Crystal & Case & Functional & Remark & Result \\
\hline
first transition state in the aqueous oxidation of the Si-H bond of SiH(SiH3)2-H (a cluster model of silicon) by H2O2 & 2 further explicit waters, etchant at 1 mol/L, multistep oxidation; at this point: Si-O forms & B3LYP-D4/C-PCM & - & internuclear distance of the scissile Si–H bond to the leaving group 1.534 Å; imaginary-mode frequency ν$_{i}$ (magnitude) 72 1/cm; forming Si–O bond distance 2.217 Å; angle between the incoming and leaving groups at the reaction center 170 degrees \\
second transition state in the aqueous cleavage of the Si-H bond of SiH(GeH3)(OH)-H (a cluster model of SiGe) by HF2⁻ & 3 further explicit waters, etchant at 1 mol/L, associative path; at this point: Si-H breaks and H transfer & B3LYP-D4/C-PCM & - & internuclear distance of the scissile Si–H bond to the leaving group 1.822 Å; imaginary-mode frequency ν$_{i}$ (magnitude) 380 1/cm \\
intermediate in the aqueous cleavage of the Si-H bond of Si(SiH3)3-H (a cluster model of silicon) by HF2⁻ & no further explicit waters, etchant at 1 mol/L, associative path; at this point: adduct & B3LYP-D4/C-PCM & - & internuclear distance of the scissile Si–H bond to the leaving group 1.706 Å; d(Si–F) of the new bond 1.754 Å; bond angle between the newly attached and departing groups 180 degrees \\
product complex of the gas-phase ligand exchange SiH2(CH2CH3)(N(CH3)2) + Zn(C2H5)2 → SiH(CH2CH3)2(N(CH3)2) + ZnH(C2H5) & multiplicity: singlet & ωB97X-D3(BJ) & - & Si-H bond length (bond that breaks during the reaction) 3.52 Å; silicon-hydrogen bond order from Mayer analysis for the bond that the reaction breaks 0.00; Zn-C bond length (bond that breaks during the reaction) 3.77 Å; zinc-carbon bond order from Mayer analysis for the bond that the reaction breaks 0.00; r_Si–C (bond formed during the reaction) 1.87 Å; Mayer bond order for the silicon–carbon bond established in the course of the reaction 1.09 \\
reactant complex of the gas-phase ligand exchange SiH3N(CH3)2 + Ga(CH3)3 → SiH2(CH3)(N(CH3)2) + GaH(CH3)2 & multiplicity: singlet & ωB97X-D3(BJ) & - & Si-H bond length (bond that breaks during the reaction) 1.48 Å; silicon-hydrogen bond order from Mayer analysis for the bond that the reaction breaks 0.96; Ga-C bond length (bond that breaks during the reaction) 2.00 Å; gallium-carbon bond order from Mayer analysis for the bond that the reaction breaks 1.01; r_Si–C (bond formed during the reaction) 3.35 Å; Mayer bond order for the silicon–carbon bond established in the course of the reaction 0.03 \\
first transition state in the aqueous cleavage of the Si-H bond of SiH(OH)2-H by water & 3 further explicit waters, in pure water, associative path; at this point: Si-O forms and H transfer & B3LYP-D4/C-PCM & - & internuclear distance of the scissile Si–H bond to the leaving group 1.515 Å; imaginary-mode frequency ν$_{i}$ (magnitude) 623 1/cm; forming Si–O bond distance 1.818 Å; angle between the incoming and leaving groups at the reaction center 88 degrees \\
gas-phase addition Mo((CH3)3CN)2Cl2 + SiH4 → MoH(SiH3NC(CH3)3)((CH3)3CN)Cl2 & - & ωB97X-D3(BJ) & - & product Si-H distance for the bond that was broken 3.52 Å; MBO(Si···H) for the cleaved bond in the product 0.00; newly formed Mo–H bond distance in the product 1.68 Å; Mayer bond order of the product's new molybdenum–hydrogen bond 0.88; newly formed Si–N bond distance in the product 1.76 Å; Mayer bond order of the product's new silicon–nitrogen bond 0.92 \\
second transition state in the aqueous cleavage of the Si-H bond of Si-H on the dimer of a nine-atom cage cut from Si(100) and capped with H (a cluster model of silicon) by F⁻ with NH4⁺ & 3 further explicit waters, etchant at 1 mol/L, its parts already together, associative path; at this point: Si-H breaks and H transfer & B3LYP-D4/C-PCM & - & internuclear distance of the scissile Si–H bond to the leaving group 2.521 Å; imaginary-mode frequency ν$_{i}$ (magnitude) 1025 1/cm \\
vapor-phase oxidative addition (OA) step Pt(CH$_{3}$)$_{2}$(CO) + SiH$_{2}$Cl$_{2}$ → PtH(SiHCl$_{2}$)(CH$_{3}$)$_{2}$(CO) & - & ωB97X-D3(BJ) & the bond is only partly broken in the product & product Si-H distance for the bond that was broken 1.79 Å; MBO(Si···H) for the cleaved bond in the product 0.42; newly formed Pt–Si bond distance in the product 2.31 Å; Mayer bond order of the product's new platinum–silicon bond 0.76; newly formed Pt–H bond distance in the product 1.66 Å; Mayer bond order of the product's new platinum–hydrogen bond 0.51 \\
second transition state in the aqueous cleavage of the Si-H bond of SiH3-H by NH2O⁻ & 3 further explicit waters, etchant at 1 mol/L, associative path; at this point: Si-H breaks and H transfer & B3LYP-D4/C-PCM & - & internuclear distance of the scissile Si–H bond to the leaving group 2.041 Å; imaginary-mode frequency ν$_{i}$ (magnitude) 753 1/cm \\
TS of the ligand exchange SiH$_{2}$I$_{2}$(g) + AlI$_{3}$(g) → SiHI$_{3}$(g) + AlHI$_{2}$(g) & singlet reaction channel & ωB97X-D3(BJ) & - & r_Si–H (breaking bond) 1.86 Å; Mayer bond order (MBO) of the Si–H bond being broken 0.30; r_Al–I (breaking bond) 2.63 Å; Mayer bond order (MBO) of the Al–I bond being broken 0.63; forming Si–I bond length 2.54 Å; Mayer bond order of the incipient Si···I bond 0.89 \\
transition state in the aqueous cleavage of the Si-H bond of Si-H on the dimer of a nine-atom cage cut from Si(100) and capped with H (a cluster model of silicon) by HF with H3O⁺ & 3 further explicit waters, etchant at 1 mol/L, its parts already together, direct path with no adduct; at this point: Si-F forms, Si-H breaks and H transfer & B3LYP-D4/C-PCM & - & internuclear distance of the scissile Si–H bond to the leaving group 1.695 Å; imaginary-mode frequency ν$_{i}$ (magnitude) 914 1/cm; forming Si–F bond distance 1.723 Å; angle between the incoming and leaving groups at the reaction center 81 degrees \\